r²SCAN+rVV10 predicts that CrNbRuSe6 (P1, #1) has a cell volume per atom of 21 Å³ per atom.
r2SCAN meta-GGA gives ordered AuGa1.5Al0.5 (Pn-3m, #224) a cell volume per atom of 18 Å³ per atom.
r2SCAN meta-GGA gives Y2NF3 (P42/mcm) a computed VBM–CBM gap of 3.1 eV.
r2SCAN meta-GGA gives AlFeN4ScV (P4mm, #99) a maximum local moment m_max of 3.57 Bohr magnetons, a saturation magnetic polarisation Js of 0.00 T, an absolute spin polarisation at the Fermi level of 0.00 % and an energy by which FM order is favored over the best competing order of -135 meV per magnetic atom.
r²SCAN+rVV10 predicts that F8TeTi (I-42m, #121) has a total magnetic moment per atom of 0.0 μB per atom.
r2SCAN meta-GGA predicts that CFeSc (P42/mmc, #131) has a maximum local moment m_max of 2.01 Bohr magnetons, a saturation magnetic polarisation Js of 0.00 T, an absolute spin polarisation at the Fermi level of 0.00 % and an energy by which FM order is favored over the best competing order of -103 meV per magnetic atom.
r2SCAN meta-GGA predicts that PdRuMoO6 (P312) has a cell volume per atom of 11 Å³ per atom.
PBEsol+DMFT at 600 K with a fixed double counting, paramagnetic predicts that Co3Ge2InSc3 (P-62m, #189) (double counting: fixed, kelvin: 600) has a paramagnetic DMFT band gap of 0.0 eV, a mass enhancement m*/m from DFT+DMFT of 1.80, a γ per formula unit (DMFT) of 30.3 mJ/(mol K²), a maximum persistent local moment μ_loc (one Cartesian component, paramagnetic DMFT) of 0.60 Bohr magnetons and a largest equal-time local moment along one axis in DMFT of 1.53 Bohr magnetons.
r²SCAN+rVV10 predicts that RhVTe2 (P21/m) has a maximum local moment m_max of 2.44 Bohr magnetons, a saturation magnetic polarisation Js of 0.00 T, an absolute spin polarisation at the Fermi level of 0.00 % and an energy by which FM order is favored over the best competing order of -14 meV per magnetic atom.
r2SCAN meta-GGA predicts that BeCo2O4 (Fd-3m, #227) has a heat of formation of -1.8 eV per atom.
r²SCAN+U+rVV10 predicts that TiSbO2 (Pmc21) has a cell volume per atom of 15 Å³ per atom.
r2SCAN meta-GGA gives Si3BN5 (P3) a heat of formation of -1.2 eV per atom.
r²SCAN+rVV10 gives As2Ge3Se3 (P21, #4) a computed direct band gap of 1.76 eV.
PBEsol+DMFT at 600 K with J = 0.2 eV and a fixed double counting, paramagnetic predicts that ZnVN2 (I-42d) (j: 0.2, double counting: fixed, bands: pbesol, kelvin: 600) has a paramagnetic DMFT band gap of 0.0 eV, a mass enhancement m*/m from DFT+DMFT of 1.43, a γ per formula unit (DMFT) of 15.6 mJ/(mol K²), a maximum persistent local moment μ_loc (one Cartesian component, paramagnetic DMFT) of 0.37 Bohr magnetons and a largest equal-time local moment along one axis in DMFT of 1.58 Bohr magnetons.
r2SCAN meta-GGA gives AuBiW5 (P3m1, #156) a heat of formation of 0.1 eV per atom.
r2SCAN meta-GGA predicts that ClF3 (Pnma) has a total magnetic moment per atom of 0.0 μB per atom.